ScMg₂CBi (#123)
functional: r2SCAN
Mg NQCC (absolute value): 23.1 MHz
max. NQR freq. (Mg): 6.89 MHz
principal EFG component Vzz at the C site: -1.85 ×10²¹ V/m²
EFG asymmetry parameter η at the C site: 0.00
principal EFG component Vzz at the Bi site: -7.05 ×10²¹ V/m²
EFG asymmetry parameter η at the Bi site: 0.00

LiCo(SeO₄)₂ (#12)
functional: r2SCAN+U
Co NQCC (absolute value): 194 MHz
max. NQR freq. (Co): 41.0 MHz
principal EFG component Vzz at the Se site: -6.03 ×10²¹ V/m²
EFG asymmetry parameter η at the Se site: 0.44

Pd₈Zn₂As (#71)
functional: r2SCAN
As NQCC (absolute value): 77.8 MHz
max. NQR freq. (As): 40.3 MHz

TlScVCl6 (P-31c)
functional: r2SCAN+U+rVV10
Cl NQCC (absolute value): 12.3 MHz
max. NQR freq. (Cl): 6.15 MHz

C₃H₅N₂NaO₄S (#14)
functional: r2SCAN+rVV10
S NQCC (absolute value): 0.953 MHz
max. NQR freq. (S): 0.502 MHz

Sr₃Ga₃Ge₂TaO₁₄ (#150)
functional: r2SCAN
Ga NQCC (absolute value): 24.3 MHz
max. NQR freq. (Ga): 12.1 MHz
principal EFG component Vzz at the Ge site: -6.83 ×10²¹ V/m²
EFG asymmetry parameter η at the Ge site: 0.00
Ge NQCC (absolute value): 32.4 MHz
max. NQR freq. (Ge): 5.40 MHz

TaNiCu₂ (#59)
functional: r2SCAN
Ni NQCC (absolute value): 10.4 MHz
max. NQR freq. (Ni): 5.57 MHz
principal EFG component Vzz at the Cu site: 1.85 ×10²¹ V/m²
EFG asymmetry parameter η at the Cu site: 0.27
Cu NQCC (absolute value): 9.82 MHz
max. NQR freq. (Cu): 4.97 MHz

Na2Cu(SO4)2·2H2O (P21/c)
functional: r2SCAN+U
Cu NQCC (absolute value): 102 MHz
max. NQR freq. (Cu): 51.2 MHz
principal EFG component Vzz at the S site: 1.90 ×10²¹ V/m²
EFG asymmetry parameter η at the S site: 0.34
S NQCC (absolute value): 3.19 MHz
max. NQR freq. (S): 1.63 MHz